Simulation summary

[r2SCAN+rVV10] pristine Cu2O (111) facet, surface O atom (bonded to 4 Cu; 1.1 Å below the surface's top heavy atom; one of 4 alike) (remark: another termination may be more stable; the surface is metastable, as it has a lower form): shortest O-Cu bond distance = 1.83 Å, largest bonded O–Cu distance = 1.87 Å